wurtzite GaN (#186), Ca–P defect pair (Ca_{Ga}–P_{N}), charge 0, spin 1/2, about C3v symmetry, nucleus: Ga with 4 N at 1.96 to 1.97 Å, 3.06 Å from the atom with the most spin by r2SCAN on HSE06 geometries => nuclear quadrupole coupling constant (NQCC) of gallium-69 1.30 MHz, spin-up minus spin-down electron count in the atom's Voronoi cell -0.001 electrons
beta-Ga2O3 (C2/m), Re on Ga's site, charge +3, spin 1/2, on the Ga site with 6 O at a mean 2.00 Å, about Cs symmetry, nucleus: Ga with 4 O at 1.81 to 1.94 Å, 3.53 Å from the atom with the most spin, mean of 2 alike by PBEsol on HSE06 geometries => nuclear quadrupole coupling constant (NQCC) of gallium-69 30.4 MHz, spin-up minus spin-down electron count in the atom's Voronoi cell 0.002 electrons
4H-SiC (P63mc), B on Si's site next to Ga on Si's site, 4H polytype, charge -1, spin 1/2, on the hexagonal site of Si and the hexagonal site of Si, about C1 symmetry, nucleus: Ga with 4 C at 1.98 to 2.15 Å, part of the defect, 2.15 Å from the atom with the most spin by HSE06 => nuclear quadrupole coupling constant (NQCC) of gallium-69 48.5 MHz, electric field gradient asymmetry parameter 0.12, spin-up minus spin-down electron count in the atom's Voronoi cell 0.066 electrons, s-orbital spin population in the atom's PAW sphere -0.005 electrons, p-projected spin magnetization within the atom's PAW sphere 0.059 electrons, d-projected spin magnetization within the atom's PAW sphere 0.015 electrons
w-AlN, Ga–Zn defect pair (Ga_{Al}–Zn_{Al}), charge +1, spin 1, about Cs symmetry, nucleus: Ga with 4 N at 1.92 to 1.98 Å, part of the defect, 4.93 Å from the atom with the most spin by DD-PBE0 on HSE06 geometries => nuclear quadrupole coupling constant (NQCC) of gallium-69 20.5 MHz, spin-up minus spin-down electron count in the atom's Voronoi cell -0.002 electrons
periclase (MgO), F–Ga defect pair (F_{O}–Ga_{Mg}), charge +1, spin 1/2, about C4v symmetry, nucleus: Ga with 5 O at 1.94 to 2.15 Å, part of the defect and with the most spin by PBEsol on HSE06 geometries (remark: this charge is never the stable one) => nuclear quadrupole coupling constant (NQCC) of gallium-69 -16.2 MHz, spin-up minus spin-down electron count in the atom's Voronoi cell 0.356 electrons
monoclinic ZrO2 (P21/c), Al on Zr's site next to Ga on Zr's site, charge -1, spin 1/2, about C1 symmetry, nucleus: Ga with 4 O at 1.91 to 1.93 Å, part of the defect, 2.69 Å from the atom with the most spin by r2SCAN on HSE06 geometries (remark: this charge is never the stable one) => nuclear quadrupole coupling constant (NQCC) of gallium-69 33.1 MHz, spin-up minus spin-down electron count in the atom's Voronoi cell -0.004 electrons
low quartz (SiO2), Ga–Ge defect pair (Ga_{Si}–Ge_{Si}), charge +1, spin 1, about C1 symmetry, nucleus: Ga with 4 O at 1.73 to 1.95 Å, part of the defect, 1.95 Å from the atom with the most spin by PBEsol on HSE06 geometries (remark: not a gapped ground state in this method) => nuclear quadrupole coupling constant (NQCC) of gallium-69 -46.4 MHz, spin-up minus spin-down electron count in the atom's Voronoi cell -0.010 electrons
ordered Hf0.5Zr0.5O2 (#7), F–Ga defect pair (F_{O}–Ga_{Hf}), polar orthorhombic phase, Hf and Zr in alternate (001) planes, charge +1, spin 1/2, on the O site with 2 Hf and 1 Zr at a mean 2.11 Å, about C1 symmetry, nucleus: Ga with 5 O at 1.89 to 2.05 Å, part of the defect, 2.02 Å from the atom with the most spin by PBEsol on HSE06 geometries (remark: a lower, rearranged state exists) => nuclear quadrupole coupling constant (NQCC) of gallium-69 -13.0 MHz, spin-up minus spin-down electron count in the atom's Voronoi cell -0.007 electrons